DFT results

According to r²SCAN, an O atom (bonded to 2 In and 1 Zn; 3.14 Å from the defect) at an O vacancy holding one H (charge +1; as H on metal; the missing O was bonded to 2 Ga and 1 Zn; nearest metals Zn at 2.0 Å, Ga at 2.5 Å, Ga at 3.3 Å, In at 3.6 Å and In at 3.7 Å) in amorphous InGaZnO4 of low density (4.75 g/cm³) (remark: not checked against measurements; a learned potential made the glass; includes a lasting rearrangement of the glass; without the cell's charged background, about 0.2 eV higher per unit of positive charge; with the core hole its sign may differ) has an initial-state oxygen 1s core-electron binding energy minus its mean value in the film without defects of -0.40 eV and an initial-state O 1s core-level shift (CLS) from the same atom's binding energy in the pristine structure of 0.02 eV.